Crystal  Case  Method  Remark  Iodine–titanium bond length [Å]  d(H···A) of the H-bond accepted from O [Å]  Vertical offset Δz from the highest non-H atom of the pre-adsorption surface [Å]
amorphous SiO$_2$ surface at a coverage of 4.1 OH per nm²  I atom (bonded to Ti; accepting an H bond from O; one of 2 alike) of intact adsorbed TiI4, adsorbate coverage of 0.69 per nm²  r²SCAN+rVV10  one small patch, and a learned potential made the glass; the surface is metastable, as it has a lower form  2.64  2.67  2.6